{"compound": "CHCHCCH2O* → CCHCCH2O* + H* on Ru(10-11)", "method": "rev-vdW-DF2", "remark": "this method missed its lab check", "transition-state energy relative to the adsorbed reactant [eV]": 0.70}
{"compound": "diamond cubic Si", "system": "gold–carbon defect pair (AuSi–CSi), M_tot = 0 μ_B at q = +1, M_tot = 1 μ_B at q = 0", "method": "HSE", "ΔQ (+1/0) [amu^½ Å]": 1.46, "ΔR_max between charge states +1 and 0 [Å]": 0.09}
{"compound": "monoclinic (P21/c) ZrO2 with Er on 6.25% of the cation sites and compensating vacancies on 1.56% of the O sites", "system": "clamped to the polar phase's (111) plane at +2% biaxial strain, in its own lowest orientation, one quasi-random Zr30Er2O63 cell", "method": "GGA-PBEsol", "remark": "not checked against measurements", "average low-frequency dielectric constant at constant strain": 21.5, "static εzz at fixed strain, z along the film normal, the long axis at about 55° and the twofold axis at about 55° to z, and z within the obtuse angle": 22.0, "average high-frequency dielectric constant ε∞": 5.37, "ε_min^S (static, smallest principal value)": 18.3, "intermediate principal value of the clamped static dielectric tensor": 22.8, "highest principal component of the static clamped-strain permittivity": 23.4}
{"compound": "CoSi2", "system": "[11-2]-oriented open step edge on the (111) face, fluorite structure, unreconstructed, terrace ending in a whole Si-Co-Si layer, one layer high, from the vicinal (132) surface with terraces 7.5 Å wide, third lowest-energy edge termination in PBEsol at midway chemical potentials, whose least coordinated atom is Co with 4 neighbours, with 1 fewer Si atom per period than the crystal and its terraces would have, mean over the Co atoms with 7 neighbours within 2.76 Å", "method": "GGA-PBEsol", "displacement u⊥ from the bulk lattice site (normal to the vicinal plane, positive outwards) [Å]": 0.05, "average relative bond-length change Δd/d_bulk [%]": -0.2, "centre of gravity of the occupied d states referenced to the Fermi energy [eV]": -2.19}